DFT results

corundum (Al₂O₃), nearest-neighbor Cl_O–Mg_Al pair, charge 0, atom: Mg with 5 O at 1.87 to 2.21 Å and 1 Cl at 2.29 Å, part of the defect
functional: r2SCAN ΔSCF
remark: such values missed their lab check, which had only other elements; the frozen core may make Mg's shifts 10 to 20% too large
Mg 2p core-level shift with respect to Mg_Al in the -1 charge state: 0.76 eV
Mg 2p initial-state CLS vs. Mg_Al (q = -1): 0.81 eV
core-hole screening contribution to the Mg 2p binding-energy shift with respect to substitutional Mg_Al with charge -1: -0.05 eV

monoclinic HfO₂ (P2₁/c), nearest-neighbor C_O–Mg_Hf pair, charge -2, on the O site with 3 Hf at 2.04 to 2.14 Å, atom: Mg with 6 O at 2.02 to 2.30 Å, part of the defect
functional: PBEsol ΔSCF on r2SCAN geometries
remark: such values missed their lab check, which had only other elements; the frozen core may make Mg's shifts 10 to 20% too large
Mg 2p core-level shift with respect to Mg_Hf in the -2 charge state: 0.17 eV

zinc-blende AsGa (F4̄3m), nearest-neighbor Mg_Ga–V_As pair, charge +2, atom: Mg with 3 As at 2.49 Å, part of the defect
functional: r2SCAN ΔSCF
remark: such values missed their lab check, which had only other elements; one k-point can split like atoms by about 0.3 eV; the frozen core may make Mg's shifts 10 to 20% too large
Mg 2p core-level shift with respect to Mg_Ga in the -1 charge state: 1.44 eV
Mg 2p initial-state CLS vs. Mg_Ga (q = -1): 1.39 eV
core-hole screening contribution to the Mg 2p binding-energy shift with respect to substitutional Mg_Ga with charge -1: 0.05 eV

MgO (Fm-3m), Sc on Mg's site next to interstitial H, charge 0, atom: Mg with 1 H at 1.82 Å and 6 O at 2.08 to 2.28 Å, 1.8 Å from the defect
functional: PBEsol ΔSCF on r2SCAN geometries
remark: such values missed their lab check, which had only other elements; the frozen core may make Mg's shifts 10 to 20% too large
Mg 2p BE shift vs. pristine crystal: 0.18 eV